Calculated properties

Y3RhSi3 [P-1], Pt substituting for Rh, 1 in 4 by r²SCAN → density of states within about 0.4 eV of the Fermi level 0.548 states/eV per atom